Calculated properties

Crystal & System & Theory & Remark & Trap energy E$_{T}$ − E$_{V}$ for the +3/+2 transition, with respect to the GaAs valence band [eV] & Depth of the (+3/+2) level below the GaAs conduction band minimum [eV] & Trap energy E$_{T}$ − E$_{V}$ for the +3/+2 transition, with respect to the a-HfO$_{2}$ valence band [eV] & Trap depth below the conduction band of amorphous HfO$_{2}$, +3/+2 transition [eV] \\
\hline
arsenic vacancy near the HfO$_{2}$/GaAs(110) interface & 0.9 Å deep in GaAs, measured from interface 1 (upper (110) face of GaAs against HfO$_{2}$), 3 Ga + 1 Hf neighbours & HSE06 hybrid DFT & one site in one model; a metastable level; this method missed its lab check & 0.29 & 0.96 & 3.77 & 1.78 \\